Computed values

crystal & symmetry & case & functional & remark & result \\
\hline
Rb₃GeS₃ & C2/m & - & HSE06 hybrid DFT & - & calculated band gap 3.30 eV \\
(105)-oriented Sc₃CO₂ surface & Immm & - & r2SCAN meta-GGA & - & work function Φ 2.01 eV \\
ordered In₀.₅Al₀.₅N & Pmc2₁ & interstitial Ni atom & the study of a defect (r2SCAN, against HSE06's band edges) & - & defect formation energy (DFE) with EF at the center of the band gap, under defect-favoring growth conditions 3.29 eV; midgap interstitial formation energy E_form relative to the elemental phase 2.68 eV \\
ScNb₃O₉ & C2/c & - & a search for hops corrected in HSE06 (with a learned potential, which alone relaxed some or all structures) & here with no correction for the supercell's size & HSE06 3D percolation barrier for interstitial H migration 0.754 eV \\
In₃TaO₇ & C222₁ & non-spin-polarized & r2SCAN meta-GGA & - & volume 12.5 Å^3/atom \\
CaDy₃Mn₄Si₄ & P4mm & - & r2SCAN meta-GGA & - & heat of formation -0.61 eV/atom \\
CaNi₅Sb₃ & Cmcm & - & r2SCAN meta-GGA & - & volume 17.3 Å^3/atom \\
Ba₃NiO₄ & R3̄c & - & r2SCAN+rVV10 & - & elastic shear modulus 38 GPa; Young's modulus 99 GPa \\
BiPuO₄ & I4₁/amd & - & r2SCAN meta-GGA & with spin-orbit coupling & energy above the convex hull of competing phases 47 meV/atom \\
HgIn4Te3 & P2/c & (10-1) surface & r2SCAN+rVV10 & - & work function Φ 4.31 eV \\
Zr₄AlSi & I422 & - & RPBE & - & ΔE_NH* (RPBE) -1.65 eV \\
L12 TaIr3 & Pm-3m & (110) surface & r2SCAN meta-GGA & - & specific surface energy 3.43 J/m² \\